| compound | space group | system | functional | remark | result |
|---|---|---|---|---|---|
| hydroxylated monoclinic HfO$_2$($\bar{1}$11) (2.3 terminal + 2.3 bridging OH nm⁻²) after adsorbing 4.6 HF nm⁻² | - | reaction HF(g) → HF(surface, split or whole), 1.31 nm² surface cell | RPA@PBEsol//r²SCAN+rVV10 | not checked against measurements; a rebuilt layer, which a real surface needn't reach | mean ΔE$_{rxn}$ from zero up to this coverage -1.63 eV |
| RuH(PF$_3$)$_4$* → Ru(PF$_3$)$_4$* + H* step on ruthenium/silicon-terminated CsCl-type RuSi(110) | - | - | optB88-vdW//rev-vdW-DF2 | the same calculation in rev-vdW-DF2 missed its lab check; only an estimate, as no saddle converged | E$_a$ from the adsorbed reactant 0.55 eV |
| Al-doped m-Hf$_{0.5}$Zr$_{0.5}$O$_2$ (P21/c), 6.25 cat% Al, with 1.56% compensating O vacancies | - | epitaxially strained to the (001) plane of the polar phase at 0% biaxial strain, in its own lowest-energy orientation, single Hf$_{15}$Zr$_{15}$Al$_2$O$_{63}$ SQS | DFT-r2SCAN | not checked against measurements | ΔE relative to the polar Pca2_1 film -36.6 meV per formula unit |
| non-crystalline In–Ga–Zn oxide with [In]:[Ga]:[Zn] = 4:1:1 | - | O atom (bonded to 2 In, 1 Ga and 1 Zn; 3.51 Å from the defect) at interstitial H (charge -1; as a hydroxyl; nearest metals In at 2.3 Å, Zn at 2.4 Å, In at 2.6 Å, In at 2.7 Å and In at 3.4 Å) | DFT-r2SCAN | not checked against measurements; a learned potential made the glass; it may ionize in a larger cell; metals trap two of the electrons, and in HSE06 such forms are almost never as stable as charge +1; includes a lasting rearrangement of the glass; without the cell's charged background, about 0.2 eV higher per unit of positive charge; with the core hole its sign may differ | initial-state chemical shift of the O 1s binding energy from its mean in the defect-free film 0.06 eV; O 1s BE shift (initial state only, same atom, defective minus pristine) -0.30 eV |
| second transition state (TS2) for breaking the Si-N bond of the Si3N4 model cluster Si(OH)$_2$F-NHSiH$_3$ with H$_3$PO$_4$ in water | - | 3 further explicit waters, etchant at 1 mol/L, associative path; at this point: H transfer | ωB97M-V/SMD//B3LYP-D4 | - | Si–N(leaving group) Wiberg bond index 0.64; q$_{IAO}$(central Si) 1.89 e; IAO-derived partial atomic charge on the N being displaced -1.11 e |
| GaN | - | defect pair of a Mg-for-Ga substitution and a vacant Ga site, charge -1, spin 3/2, about C1 symmetry, nucleus: N with 2 Ga at 1.89 Å and 1 Mg at 2.01 Å, with the most spin | DFT-HSE06 | - | principal component of A(¹⁴N) with the smallest absolute value -1.49 MHz; intermediate-magnitude principal value of the ¹⁴N hyperfine tensor -1.54 MHz; principal ¹⁴N hyperfine coupling constant of largest magnitude 36.1 MHz; core-polarization contribution to the ¹⁴N isotropic hyperfine coupling constant -12.8 MHz |
| reaction H2O* + O* → 2 OH* on Si-terminated tetragonal MoSi2(112) | - | - | harmonic transition-state theory on r²SCAN+rVV10//rev-vdW-DF2 | the same calculation in rev-vdW-DF2 missed its lab check on barriers | log10 of the backward rate constant in site⁻¹ s⁻¹ at 300 °C and unit coverages -0.1 |
| H-terminated Si(100)-(2×1) (initially one H per dimer atom) with 1.7 H atoms per nm² replaced by Br | - | recoil ejection of Br from the surface, individual trajectory of bromine recoiling perpendicularly outward from the very top of the slab, initial kinetic energy 4.947 eV, 1 Br–Si bond to the surface, 0 K, 1.18 nm² cell | r²SCAN molecular dynamics | - | Br height change z(16.19 fs) − z(0) 0.54 Å; Br height change z(33.79 fs) − z(0) 1.06 Å; Br height change z(53.59 fs) − z(0) 1.54 Å; Br height change z(77.79 fs) − z(0) 2.01 Å; Br height change z(110.79 fs) − z(0) 2.52 Å |
| Mo3Si | Pm-3n | antisite disorder, long-range order parameter 0.89, where 1 is ordered and 0 random | DFT-PBEsol | - | rms displacement u$_{rms}$ of atoms from their lattice sites 0.04 Å; largest principal strain against the perfect crystal at equal volume (in any cell, uncertain by up to 2 points) 0.3 % |
| the first transition state in the aqueous cleavage of the Si-N bond of Si(OH)3-N(SiH3)2 (a cluster model of silicon nitride) by H3PO4 with H3O⁺ | - | 3 further explicit waters, etchant at 1 mol/L, its parts already together, associative path; at this point: Si-O forms | B3LYP-D4/C-PCM | - | Si–N distance to the leaving group 1.872 Å; magnitude of the unstable-mode frequency 48 cm⁻¹; Si-O distance (forming bond) 2.484 Å; ∠(incoming group···central atom–leaving group) 171 ° |
| cubic Y$_2$O$_3$ | No. 206 | B-for-O substitution | DD-RSH-CAM | a further charge may be stable | most positive stable charge 5 e |
| ZrSi2 | Cmcm | slip by [001] on (010), between atomic planes 1.54 Å apart, axes c < a < b | DFT-r2SCAN | - | Burgers vector magnitude of the slip 3.666 Å |
| gaseous CH2SiH3 | - | name: silylmethyl radical | PBE0-D3(BJ)//ωB97X-D3(BJ) | not checked against measurements | vertical ionization energy 9.43 eV; ionization energy (adiabatic, cation rearranged) 6.98 eV; vertical first electron affinity 0.59 eV; negative-ion vertical detachment energy 1.17 eV |
| HCOOH(ads) → CHOH(ads) + O(ads) on Mo(110) at an O precoverage of 10.7 nm⁻² | - | surface cell area 1.12 nm² | optB88-vdW//rev-vdW-DF2 | not checked against measurements; the layer rearranges into a lower form than its reference; the layer has a lower arrangement that the search missed | ΔE$_r$ (each adsorbed species calculated separately) -0.91 eV |
| SnO$_2$(110) (rutile, initially clean) + 7.0 HCl(ads) per nm² | - | reaction HCl(g) → HCl(surface, split or whole), 1.29 nm² surface cell | r²SCAN+rVV10 | not checked against measurements; a rebuilt layer, which a real surface needn't reach; sensitive to the slab's thickness | mean ΔE$_{rxn}$ from zero up to this coverage -1.60 eV; interval-averaged reaction energy (coverage from 4.7/nm² to the current coverage) -0.50 eV |
| Pca21-phase Hf$_{0.5}$Zr$_{0.5}$O$_2$ doped with 3.12% Gd and 3.12% Sc (cation-site basis) and containing 1.56% compensating O vacancies (O-site basis) | - | fully relaxed, one Hf$_{15}$Zr$_{15}$GdScO$_{63}$ SQS, uniform switching through the tetragonal P4_2/nmc structure | r²SCAN+rVV10 | - | mean anion displacement relative to the cations 0.527 Å; effective charge of an anion over its travel -1.96 e |
| 4H-SiC (P63mc) with Al on 2.78% of the Si sites (1.3×10²¹ cm⁻³) | - | periodic array of neutral dopants, site beside 4 C (hexagonal), at the undoped r2SCAN lattice, site symmetry 3m | DFT-r2SCAN | not checked against measurements; another form is close in energy, and other methods may prefer it | change in Fermi level penetration into the valence band caused by the spin–orbit interaction (undoped host, rigid-band model, matched hole concentration) 0.004 eV |
| amorphous In-Ga-Zn oxide (In:Ga:Zn = 4:2:3) | - | In atom (bonded to 6 O; 3.28 Å from the defect) at interstitial H (charge -1; as a hydroxyl; nearest metals In at 2.4 Å, In at 2.5 Å, Ga at 2.9 Å, Ga at 2.9 Å and In at 3.1 Å) | LAK on r²SCAN geometries | such values missed their lab check, which had only other elements; a learned potential made the glass; it may ionize in a larger cell; metals trap two of the electrons, and in HSE06 such forms are almost never as stable as charge +1; includes a lasting rearrangement of the glass | quadrupole coupling constant C_Q of ¹¹⁵In 196 MHz |
| one He atom on free-standing pristine monolayer 1H-WS2 | - | at the transition state for passing through | HSE06-D3(BJ) on r²SCAN+rVV10 geometries | - | computed band gap at Γ for a periodic sheet of 81 atoms 1.32 eV |
| aqueous conversion of [Zn(CH2N5)(H2O)5]⁺ (octahedral, singlet, ligand bound by 1 ring N) to [Zn(CH2N5)(H2O)4]⁺ (trigonal bipyramidal, singlet, ligand bound by 1 ring N) | - | balanced by liquid water; ligand, in any protonation state: 5-aminotetrazolate | ωB97M-V/SMD//B3LYP-D4 with no outer waters | not checked against measurements | standard Gibbs energy change at 25 °C 6.8 kJ/mol |
| Se + Mo system (two neutral atoms in free space) | - | lowest state found, impact parameter b = 0, vs. E$_{cm}$ | scalar-relativistic CCSD(T) | not checked against measurements | r$_{min}$(E = 3000 eV) 0.4517 Å |
| non-crystalline In–Ga–Zn oxide with [In]:[Ga]:[Zn] = 1:2:1 | - | O atom (bonded to 1 Ga and 2 Zn; 3.89 Å from the defect) at interstitial H (charge -1; as a hydroxyl; nearest metals Ga at 2.3 Å, Zn at 2.3 Å, In at 2.6 Å, Ga at 2.8 Å and Ga at 3.0 Å) | LAK on r²SCAN geometries | such values missed their lab check; a learned potential made the glass; it may ionize in a larger cell; metals trap two of the electrons, and in HSE06 such forms are almost never as stable as charge +1 | ¹⁷O quadrupole coupling C_Q (eQV_zz/h) 4.91 MHz |
| 4H-SiC | - | Fe interstitial, spin state with total moment 2 μB for defect charge +2 and 3 μB for defect charge +1, metastable form of the defect at charge +2 | HISS | a lower electronic state was found; this method missed its lab check | (+/2+) thermodynamic transition level above the valence band edge 0.50 eV; (+/2+) thermodynamic transition level below the conduction band edge 3.18 eV |
| clean Ru(0001) | - | (cyclopentadienyl)tris(dimethylamido)hafnium adsorbed on a full inhibitor layer of benzotriazole (bound by benzotriazole → C6H5N3*; 1.9 per nm²), less one molecule per cell,, 1.57 nm² supercell, gas pressure 10 Pa | transition-state theory on optB88-vdW//r²SCAN+rVV10 | not checked against measurements; with estimated vibrations | log10 θ$_{eq}$ of the intact molecule at 250 °C, neglecting reactions -6.2 |